DFT results

According to a search for hops corrected in HSE06 (with a learned potential, which alone relaxed some or all structures), β-NaFeO2-type magnesium silicon nitride (ion: Mg, by: vacancy, directions: 1) has a migration barrier for Mg by vacancies along the easiest path, by HSE06 of 0.58 eV.